Mg2PtRhCu4 (I4/mmm); HSEsol (remark: without LO-TO splitting); top optical phonon 333 cm-1